DFT results

- Ba4WN4Cl2 in P21/m: r2SCAN with spin–orbit coupling SOC-induced valence-band spin splitting 0.00 meV, valence-band spin-splitting strength αv 0.00 eV Å, SOC-induced conduction-band spin splitting 0.00 meV, spin-splitting parameter α of the conduction band 0.00 eV Å
- monoclinic CuTlNaBr₃ in #11: r2SCAN+rVV10 shifted to the HSE06 gap direct optical absorption onset E_onset at 1 μm⁻¹ 3.56 eV, calculated blueshift of the absorption onset from the bandgap 0.09 eV, direct optical absorption onset E_onset at 10 μm⁻¹ 4.53 eV, direct absorption coefficient at 589 nm 0.00 per μm, maximum theoretical PV efficiency for a 0.5-micrometer-thick absorber (direct absorption only) 1.0 %
- orthorhombic Zn₆Au₅Pd in #65: DFT-r2SCAN avg. Bader charge (Pd) -0.45 e, avg. Bader charge (Au) -0.63 e, avg. Bader charge (Zn) 0.60 e
- tetragonal CuIrMg₄ in #97: DFT-r2SCAN electric field gradient Vzz at Mg -3.35 ×10²¹ V/m², (Vxx − Vyy)/Vzz at the Mg site 0.31, abs(CQ) for Mg 16.1 MHz, highest pure quadrupole resonance frequency of magnesium 4.74 MHz, electric field gradient Vzz at Cu -11.1 ×10²¹ V/m², (Vxx − Vyy)/Vzz at the Cu site 0.00